DFT results

compound  symmetry  functional  remark  result
silver aluminum sulfide (AgAlS₂)  R-3m, rhombohedral  DFT (r2SCAN)  -  total-energy difference E − E_I-42d 57.11 meV/atom
Pb₃PtS₇Te  R3m, rhombohedral  DFT (LDA)  doubtful: it includes the strain energy of another functional's geometry  ΔH_f -0.20 eV atom⁻¹
cesium lithium indium chloride (Cs₂LiInCl₆)  P-3m1, trigonal  DFT-PBEsol  -  elastic stiffness constant C13 3.77 GPa; elastic stiffness constant C33 36.71 GPa; elastic stiffness constant C44 2.09 GPa; Poisson's ratio (Voigt–Reuss–Hill average) 0.316
Si4GeSn3  Cmm2  DFT (r2SCAN)  -  maximum distance from Si to its first-shell neighbors 2.589 Å